DFT results

According to r²SCAN+rVV10//rev-vdW-DF2, the reaction 5/16 Mo3Si(s) + SiHCl3(g) → 3/16 Mo5Si3(s) + 3/4 SiCl4(g) + 1/2 H2(g) (remark: not checked against measurements) has a reaction energy without zero-point or thermal corrections of -0.19 eV, a ΔG at 200 °C with each gas at 1 bar of -0.27 eV, a ΔG at 300 °C with each gas at 1 bar of -0.28 eV and a ΔG at 400 °C with each gas at 1 bar of -0.29 eV.
At the ωB97X-D3(BJ) level, gaseous Si(CF3)Cl⁺ (doublet, cation of: chloro(trifluoromethyl)silicon) shows a Si–C distance of 2.076 Å, a Si–Cl distance of 1.956 Å and a ∠C–Si–Cl of 110 degrees.
At the r²SCAN-D4//ωB97X-D3(BJ) level, the gas-phase dissociative electron attachment e⁻ + AlH2(OSiMe3) → AlH2 + OSiMe3⁻ (remark: not checked against measurements) shows a 0 K thermochemical threshold energy of 2.74 eV.
At the B2GP-PLYP-D3(BJ)//ωB97X-D3(BJ) level, gaseous RhOCl⁺ (doublet, cation of: chlorooxorhodium) (remark: a ground state's spin is unsure; spin-contaminated) shows a quartet–doublet electronic energy gap (E$_Q$ − E$_D$) of 0.05 eV.
According to LAK on r²SCAN geometries, an O atom (bonded to 2 In and 1 Zn; to 2 In, 1 Ga and 1 Zn without the defect; 3.70 Å from the defect) at interstitial H (charge +1; as a hydroxyl; nearest metals Ga at 2.6 Å, In at 2.6 Å, Zn at 2.6 Å, Zn at 2.9 Å and Ga at 3.2 Å) in glassy InGaZnO$_4$ (remark: such values missed their lab check; a learned potential made the glass; includes a lasting rearrangement of the glass) has an electric quadrupole coupling constant C_Q of the O-17 nucleus of 3.04 MHz.
According to DD-r²SCAN, P on Si's site next to a vacancy of O in alpha-quartz SiO2 (P3221) (net spin 1 μB at charge +2 and 0 μB at charge +1, in a metastable form at charge +1) has a charge-state transition level (2+/+) referenced to the VBM of 3.66 eV and a charge-state transition level (2+/+) under the CBM of 6.92 eV.
According to harmonic transition-state theory on RPBE//rev-vdW-DF2, the reaction Ta(Cp)* + H* → Ta* + CpH* on Al-terminated Al3Ta(110) (remark: only an estimate, as no saddle converged) has a lg(k$_f$/s⁻¹) at 200 °C, site-normalised, unit coverages of -12.9, a lg(k$_f$/s⁻¹) at 300 °C, site-normalised, unit coverages of -8.3, a lg(k$_f$/s⁻¹) at 400 °C, site-normalised, unit coverages of -5.1 and a log10 of the site-normalized backward rate constant in s⁻¹ at unit coverages, 300 °C of 13.1.
According to HSE06 ΔSCF on r²SCAN+rVV10 geometries, a C atom (bonded to 3 H and N; one of 2 alike) of intact adsorbed HNMe2 on bare (0001) face of beta-Si$_3$N$_4$ (coverage 0.67 per nm²) (remark: not checked against measurements; the surface is metastable, as it has a lower form) has a core-level C 1s binding-energy shift (relative to C bonded to 3 H and N in gaseous HNMe2) of 0.33 eV.